[HSE06 + transition-state theory with r²SCAN prefactors] hydrogen interstitial in melt-quenched amorphous InGaZnO₄ (3 K/ps), 168-atom supercell, sample 8 (remark: a learned potential made the glass; the activation energy is too high, to judge by measurements): base-10 logarithm of the defect diffusivity in cm²/s at 100 °C in the +1 charge state = -19.1, base-10 logarithm of the defect diffusivity in cm²/s at 200 °C in the +1 charge state = -15.4, base-10 logarithm of the defect diffusivity in cm²/s at 300 °C in the +1 charge state = -13.0, base-10 logarithm of the defect diffusivity in cm²/s at 400 °C in the +1 charge state = -11.3